| compound | system | theory | mean qB(Nb) [e] | mean qB(Hf) [e] | mean qB(Ca) [e] | mean qB(O) [e] |
|---|---|---|---|---|---|---|
| HfO2:Ca,Nb (3.12 and 6.25 cat%, respectively) in the monoclinic P21/c phase | fully relaxed, single Hf29Nb2CaO64 SQS | r2SCAN+rVV10 | 2.88 | 2.72 | 1.57 | -1.35 |